At the r2SCAN + T-matrix and Boltzmann transport level, Co on C's site in 4H-SiC (P63mc) (4H polytype, quasi-cubic (k) C site, charge +1, Co relaxed off the site, like an interstitial beside a vacancy, no free-carrier scattering, 1e20 defects/cm³, averaged over directions) (remark: this method missed its lab check on dopants that give free carriers; the defect's scattering is probably a little low) shows a phononic thermal conductivity kph at 200 K of 206 W/mK, a phononic thermal conductivity kph at 400 K of 105 W/mK and a phononic thermal conductivity kph at 600 K of 76.8 W/mK.